Computed values

HfIrCuAl (No. 216), (110) surface, 11.0 Å thick layer by HSE06 => density of electronic states g(E) within roughly 0.2 eV on either side of the Fermi level 0.384 states/eV per atom
AgCuZn2 (No. 166), (11-20) surface, 5.5 Å thick layer by SOGGA (remark: doubtful) => density of electronic states g(E) within roughly 0.2 eV on either side of the Fermi level 0.322 states/eV per atom
AuAgIn4 (No. 123) by HSE06 => density of electronic states g(E) within roughly 0.2 eV on either side of the Fermi level 0.313 states/eV per atom
CuAl4 (R-3m) by LDA => density of electronic states g(E) within roughly 0.2 eV on either side of the Fermi level 0.367 states/eV per atom
Hf3Se (I-4), (100) surface, 10.8 Å film by HSE06 => density of electronic states g(E) within roughly 0.2 eV on either side of the Fermi level 0.622 states/eV per atom
Zr5In3 (No. 69), (110) surface, 7.6 Å thick layer by HSE06 => density of electronic states g(E) within roughly 0.2 eV on either side of the Fermi level 0.897 states/eV per atom
MgLaPt4Al2 (No. 166), (11-20) surface, 6.4 Å thick layer by PBEsol => density of electronic states g(E) within roughly 0.2 eV on either side of the Fermi level 0.544 states/eV per atom
W2B3 (Imm2) by N12 => density of electronic states g(E) within roughly 0.2 eV on either side of the Fermi level 0.274 states/eV per atom
HfNbTi3C5 (I4mm), (110) surface, 8.8 Å film by PBEsol => density of electronic states g(E) within roughly 0.2 eV on either side of the Fermi level 0.238 states/eV per atom
Au3Ag2In3 (No. 193), (10-11) surface, 11.0 Å thick layer by SOGGA => density of electronic states g(E) within roughly 0.2 eV on either side of the Fermi level 0.338 states/eV per atom
Mo2Ru4CuAl (R-3m), (11-20) surface, 8.5 Å film by HSE06 => density of electronic states g(E) within roughly 0.2 eV on either side of the Fermi level 0.449 states/eV per atom
CaCo2Si2N (No. 139), (100) surface, 5.5 Å thick layer by r²SCAN => density of electronic states g(E) within roughly 0.2 eV on either side of the Fermi level 0.569 states/eV per atom
Ba2LaO3, (001)-oriented film, thickness: approx. 12 Å, indexing: ordered cell, substitution: Ca for outermost Ba by BLYP => density of electronic states g(E) within roughly 0.2 eV on either side of the Fermi level 0.377 states/eV per atom
W4Mo3 (No. 12), (110) surface, 13.0 Å thick layer by PBEsol => density of electronic states g(E) within roughly 0.2 eV on either side of the Fermi level 0.743 states/eV per atom
LaPtRhGe2 (No. 129), (100) surface, 8.5 Å thick layer by PBEsol => density of electronic states g(E) within roughly 0.2 eV on either side of the Fermi level 0.651 states/eV per atom
Hf3Pd2NiGaAl2, (010)-oriented film, ~12 Å thick ({10-10} of the parent hexagonal lattice), outermost Pd replaced by Pt by HSE12 => density of electronic states g(E) within roughly 0.2 eV on either side of the Fermi level 0.321 states/eV per atom
BaPdSn3, (100) film, about 10 Å thick by r²SCAN (remark: doubtful) => density of electronic states g(E) within roughly 0.2 eV on either side of the Fermi level 0.407 states/eV per atom
Ti2ZnGe3 (Amm2) by r²SCAN => density of electronic states g(E) within roughly 0.2 eV on either side of the Fermi level 0.476 states/eV per atom
LaCu2InGe (No. 129) by PBEsol => density of electronic states g(E) within roughly 0.2 eV on either side of the Fermi level 0.412 states/eV per atom, Hill-averaged shear modulus GH 50.71 GPa, Young's modulus E in the Hill approximation 129.3 GPa, elastic modulus C11 166.9 GPa, elastic modulus C12 45.08 GPa, elastic modulus C13 75.89 GPa
YGe (No. 141) by HSE06 => density of electronic states g(E) within roughly 0.2 eV on either side of the Fermi level 0.588 states/eV per atom
V3AsN (No. 63), (110) surface, 8.8 Å thick layer by HSE06 => density of electronic states g(E) within roughly 0.2 eV on either side of the Fermi level 0.409 states/eV per atom
Y7Pt2Se2 (No. 44), (010) surface, 7.5 Å thick layer by r²SCAN => density of electronic states g(E) within roughly 0.2 eV on either side of the Fermi level 1.113 states/eV per atom
Ca5AuZn4 (No. 123) by r2SCAN+D3(BJ)-ATM => density of electronic states g(E) within roughly 0.2 eV on either side of the Fermi level 0.645 states/eV per atom
Ta2Pd (No. 69), (100) surface, 12.7 Å thick layer by PBEsol => density of electronic states g(E) within roughly 0.2 eV on either side of the Fermi level 0.893 states/eV per atom
Mg6Ir2Rh (No. 164) by HSE06 => density of electronic states g(E) within roughly 0.2 eV on either side of the Fermi level 0.262 states/eV per atom
TaMoNiAl (F-43m), (110) surface, 10.8 Å film by PBEsol => density of electronic states g(E) within roughly 0.2 eV on either side of the Fermi level 0.816 states/eV per atom
Hf3Ir2RhAl3 (P-62m), (10-10) surface, 12.4 Å film by LDA => density of electronic states g(E) within roughly 0.2 eV on either side of the Fermi level 0.636 states/eV per atom
Y3C (Immm), (010) surface, 5.0 Å film by r²SCAN (remark: doubtful) => density of electronic states g(E) within roughly 0.2 eV on either side of the Fermi level 0.745 states/eV per atom
HfZr2Ag (No. 123), (110) surface, 6.7 Å thick layer by r²SCAN => density of electronic states g(E) within roughly 0.2 eV on either side of the Fermi level 1.385 states/eV per atom
TaMo2CN2 (No. 187), (11-20) surface, 7.2 Å thick layer by HISS => density of electronic states g(E) within roughly 0.2 eV on either side of the Fermi level 0.358 states/eV per atom
IrGe2 (No. 225), (110) surface, 16.7 Å thick layer by WC => density of electronic states g(E) within roughly 0.2 eV on either side of the Fermi level 0.441 states/eV per atom
BaCu2Ga5 (No. 71) by HSE12s => density of electronic states g(E) within roughly 0.2 eV on either side of the Fermi level 0.286 states/eV per atom